DFT results

[PET-OMAD-S (machine-learned potential)] Cs2GeI4 (I4/mmm): bulk modulus = 14 GPa
[PBEsol] Hf4InC2Sb (P-6m2): density of states within about 0.2 eV of the Fermi level = 0.323 states/eV per atom
[GFN1-xTB (tight binding)] ZrTiMo2S8 (P-6m2) (remark: doubtful: it relaxed to a cell whose proportions differ from the given one's by over 8%): volume = 18 Å³/atom
[r2SCAN] K4Cu2AsSb (Amm2), -3% uniaxial strain along [100]: mean electron mass = 0.38 m_e
[MGGAC] Y2Mn3FeSi4 (P-4m2): density of states within about 0.2 eV of the Fermi level = 0.526 states/eV per atom, spin polarisation near the Fermi level = -8.65 %, largest spin moment on one atom = 2.746 μB
[r2SCAN+SOC] Zr2CoNi3Ge3 (Amm2), -1% biaxial strain in the (001) plane: density of states within about 0.2 eV of the Fermi level = 0.596 states/eV per atom, energy relative to the unstrained cell = 3.179 meV/atom, mean in-plane stress, positive in tension = -3.635 GPa
[r2SCAN+rVV10] SnPt3S8 (C2/m), +2.4% biaxial strain in the (100) plane: mean electron mass = 0.41 m_e
[r2SCAN] TaPd6Zn (P4/mmm), at 9 GPa: change in volume = -4.103 %
[HSE06] CsInBiH (P3m1), +2% biaxial strain in the (0001) plane, other dimensions held (remark: doubtful): calculated band gap = 0.3 eV
[PET-OMAD-S (machine-learned potential)] BaMgAg2Al (F222), F222 order: volume = 24 Å³/atom
[HSE06] MnNi5 (P-62m), -2.25% biaxial strain in the (0001) plane (remark: doubtful): energy relative to the unstrained cell = 12.75 meV/atom, mean in-plane stress, positive in tension = -7.803 GPa
[PBEsol] Ru2CuAl6 (C2/m), +2.4% uniaxial strain along [100], other dimensions held: density of states within about 0.2 eV of the Fermi level = 0.223 states/eV per atom, energy relative to the unstrained cell = 6.376 meV/atom, uniaxial stress, positive in tension = 6.187 GPa
[HSE06] Ag3Pd3InSb (Imm2), +1.2% biaxial strain in the (010) plane: calculated band gap = 0.0 eV
[LDA] magnesium germanium nitride (MgGeN2) (R-3m), +1% uniaxial strain along [1-100]: volume = 9 Å³/atom
[PBEsol] Fe8Co4SnGe3 (P-43m): net moment = 1.3 μB/atom
[PET-MAD-S 1.6 (machine-learned potential)] La3CuZn2CdSi2 (Amm2): shear modulus (Hill average) = 21.75 GPa, Young's modulus (Hill average) = 58.46 GPa, Poisson's ratio (Hill average) = 0.344, longitudinal speed of sound in a polycrystal = 3.776 km/s, transverse speed of sound in a polycrystal = 1.842 km/s, elastic Debye temperature = 218.4 K
[r2SCAN] SrMgSn2Se4 (Cmmm): longest distance from Sn to its first shell of neighbours = 2.983 Å
[r2SCAN-L] ScPtCo2 (P4/mmm): density of states within about 0.2 eV of the Fermi level = 0.660 states/eV per atom, mean Fermi velocity = 2.900 10⁵ m/s, spin polarisation near the Fermi level = -79.76 %, largest spin moment on one atom = 1.538 μB
[rSCAN] full-Heusler HfCo2Sn: calculated band gap = 0.0 eV
[rev-vdW-DF2] Sc6S2Se2Te5 (C2/m) (remark: doubtful): mean electron mass = 0.54 m_e
[MACE-MPA-0 (machine-learned potential)] ordered Mo0.5W0.5Al3 (C2/m) (remark: doubtful: it relaxed to a cell whose proportions differ from the given one's by over 8%): energy of formation = -0.3 eV/atom
[r2SCANh] BiTeF (P3m1): calculated smallest direct gap = 1.829 eV, median energy of the optical transitions = 4.186 eV
[r2SCAN+rVV10] W2TiSe4Te2 (P3m1): volume = 23 Å³/atom
[PET-OMat-S (machine-learned potential)] Y2Ag2In3 (C2/m) (remark: without LO-TO splitting): top optical phonon = 152 cm-1
[r2SCAN] Hg2ZnSeTe2 (P3m1), at 4 GPa: volume = 29 Å³/atom
[LDA] PbCd2S3 (P3m1) (remark: doubtful: it includes the strain energy of another functional's geometry): energy of formation = -0.5 eV/atom
[MACE-MPA-0+D3(BJ) (machine-learned potential)] Ba2Ca2Zn2AsPBi2 (Cm): volume = 29 Å³/atom
[GW (G0W0@PBEsol)] C38H22 (P21/c): calculated smallest direct gap = 2.709 eV
[PBEsol] MnFe5Cd4 (P4/mmm) (remark: doubtful; without LO-TO splitting): top optical phonon = 231 cm-1
[PBEsol] ZnAl4As4S (R3m): volume = 22 Å³/atom
[SCAN] PtCoGeSi (Pm), on the lattice of PtPdGeSi: density of states within about 0.2 eV of the Fermi level = 0.291 states/eV per atom
[PBEsol] Sc2Zn2SiGe (P-6m2): density of states within about 0.2 eV of the Fermi level = 0.416 states/eV per atom